DFT results

1. Nb5TcGe4 (niobium technetium germanide) (space group P4/m): r2SCAN (remark: the magnetic order is undecided) net magnetization 0.00 μB/atom
2. ZnPt4S5 (space group I-4m2): r2SCAN net magnetization 0.00 μB/atom
3. Ba2Sr4Er3Nb3O18 (space group C2/m): r²SCAN+rVV10 (remark: 4f moments left out) net magnetization 0.00 μB/atom
4. MoGeAs (space group Cm): HSE06 net magnetization 0.00 μB/atom
5. In2SnSe3 (indium tin selenide) (space group P3m1): r²SCAN+rVV10 net magnetization 0.00 μB/atom
6. Ag6Al7O12 (silver aluminum oxide) (space group P-31m): r2SCAN net magnetization 0.00 μB/atom
7. Cu2GaAlO4 (copper gallium aluminum oxide) (space group P-3m1): r2SCAN net magnetization 0.00 μB/atom
8. La2Be2SiO7 (space group C2/c): HSE06 net magnetization 0.00 μB/atom